Computed values

## Zn2GaV3O11 (P-1)
r2SCAN results
Pugh's ductility index (B/G): 3.28
speed of longitudinal sound waves: 6.70 km s⁻¹
transverse acoustic velocity: 3.12 km s⁻¹
average speed of sound: 3.51 km s⁻¹
Debye characteristic temperature: 457 K
minimum lattice thermal conductivity κ_min: 1.4 W/(m K)

## In3RuSc (Pm-3m, #221)
r2SCAN results
remark: metallic, and in good metals electrons carry most of the heat
Pugh's ductility index (B/G): 2.40
speed of longitudinal sound waves: 4.49 km s⁻¹
transverse acoustic velocity: 2.32 km s⁻¹
average speed of sound: 2.60 km s⁻¹
Debye characteristic temperature: 286 K
minimum lattice thermal conductivity κ_min: 0.69 W/(m K)

## N3NiSr (C2/m, #12)
r2SCAN results
Pugh's ductility index (B/G): 3.10
speed of longitudinal sound waves: 4.16 km s⁻¹
transverse acoustic velocity: 1.98 km s⁻¹
average speed of sound: 2.22 km s⁻¹
Debye characteristic temperature: 258 K
minimum lattice thermal conductivity κ_min: 0.68 W/(m K)

## Ca3In2Si3O12 (Ia-3d)
r2SCAN results
Pugh's ductility index (B/G): 2.01
speed of longitudinal sound waves: 7.32 km s⁻¹
transverse acoustic velocity: 4.00 km s⁻¹
average speed of sound: 4.46 km s⁻¹
Debye characteristic temperature: 585 K
minimum lattice thermal conductivity κ_min: 1.7 W/(m K)

## Hg2InKS4 (I222, #23)
r²SCAN+rVV10 results
Pugh's ductility index (B/G): 2.03
speed of longitudinal sound waves: 2.85 km s⁻¹
transverse acoustic velocity: 1.56 km s⁻¹
average speed of sound: 1.73 km s⁻¹
Debye characteristic temperature: 173 K
minimum lattice thermal conductivity κ_min: 0.37 W/(m K)

## Fe2Ti3Nb(PO4)6 (P1)
r²SCAN+U results
Pugh's ductility index (B/G): 3.43
speed of longitudinal sound waves: 7.50 km s⁻¹
transverse acoustic velocity: 3.44 km s⁻¹
average speed of sound: 3.87 km s⁻¹
Debye characteristic temperature: 496 K
minimum lattice thermal conductivity κ_min: 1.5 W/(m K)

## Mg2Ni3Ga (P63/mmc)
r2SCAN results
remark: metallic, and in good metals electrons carry most of the heat
Pugh's ductility index (B/G): 1.91
speed of longitudinal sound waves: 5.94 km s⁻¹
transverse acoustic velocity: 3.30 km s⁻¹
average speed of sound: 3.67 km s⁻¹
Debye characteristic temperature: 460 K
minimum lattice thermal conductivity κ_min: 1.2 W/(m K)

## InZn16Zr2 (R3m, #160)
r2SCAN results
remark: metallic, and in good metals electrons carry most of the heat
Pugh's ductility index (B/G): 1.63
speed of longitudinal sound waves: 4.99 km s⁻¹
transverse acoustic velocity: 2.90 km s⁻¹
average speed of sound: 3.22 km s⁻¹
Debye characteristic temperature: 387 K
minimum lattice thermal conductivity κ_min: 0.98 W/(m K)

## In8Mg4Sr (I4/mmm, #139)
r2SCAN results
remark: metallic, and in good metals electrons carry most of the heat
Pugh's ductility index (B/G): 3.07
speed of longitudinal sound waves: 3.29 km s⁻¹
transverse acoustic velocity: 1.57 km s⁻¹
average speed of sound: 1.76 km s⁻¹
Debye characteristic temperature: 179 K
minimum lattice thermal conductivity κ_min: 0.42 W/(m K)

## Pd9SnTi2 (P4/mmm, #123)
r2SCAN results
remark: metallic, and in good metals electrons carry most of the heat
Pugh's ductility index (B/G): 2.26
speed of longitudinal sound waves: 5.25 km s⁻¹
transverse acoustic velocity: 2.77 km s⁻¹
average speed of sound: 3.10 km s⁻¹
Debye characteristic temperature: 373 K
minimum lattice thermal conductivity κ_min: 0.98 W/(m K)

## Al2As6Ba5 (Pbam, #55)
r²SCAN+rVV10 results
Pugh's ductility index (B/G): 1.52
speed of longitudinal sound waves: 4.00 km s⁻¹
transverse acoustic velocity: 2.37 km s⁻¹
average speed of sound: 2.62 km s⁻¹
Debye characteristic temperature: 250 K
minimum lattice thermal conductivity κ_min: 0.50 W/(m K)

## I4O20Rb2U3 (P-1, #2)
r2SCAN results
Pugh's ductility index (B/G): 1.38
speed of longitudinal sound waves: 2.73 km s⁻¹
transverse acoustic velocity: 1.66 km s⁻¹
average speed of sound: 1.83 km s⁻¹
Debye characteristic temperature: 211 K
minimum lattice thermal conductivity κ_min: 0.50 W/(m K)

## Ga6Pd7Sc4 (Im-3m, #229)
r2SCAN results
remark: metallic, and in good metals electrons carry most of the heat
Pugh's ductility index (B/G): 2.10
speed of longitudinal sound waves: 5.13 km s⁻¹
transverse acoustic velocity: 2.77 km s⁻¹
average speed of sound: 3.09 km s⁻¹
Debye characteristic temperature: 362 K
minimum lattice thermal conductivity κ_min: 0.92 W/(m K)

## CrGe6Ti2 (C222, #21)
r2SCAN results
remark: metallic, and in good metals electrons carry most of the heat
Pugh's ductility index (B/G): 1.18
speed of longitudinal sound waves: 5.76 km s⁻¹
transverse acoustic velocity: 3.64 km s⁻¹
average speed of sound: 4.00 km s⁻¹
Debye characteristic temperature: 478 K
minimum lattice thermal conductivity κ_min: 1.2 W/(m K)

## MgNi9Y2 (R3m, #160)
r2SCAN results
remark: metallic, and in good metals electrons carry most of the heat
Pugh's ductility index (B/G): 2.24
speed of longitudinal sound waves: 5.61 km s⁻¹
transverse acoustic velocity: 2.97 km s⁻¹
average speed of sound: 3.32 km s⁻¹
Debye characteristic temperature: 414 K
minimum lattice thermal conductivity κ_min: 1.1 W/(m K)

## Ba3AlO4F (Pnma)
r2SCAN results
Pugh's ductility index (B/G): 2.15
speed of longitudinal sound waves: 4.82 km s⁻¹
transverse acoustic velocity: 2.58 km s⁻¹
average speed of sound: 2.89 km s⁻¹
Debye characteristic temperature: 333 K
minimum lattice thermal conductivity κ_min: 0.84 W/(m K)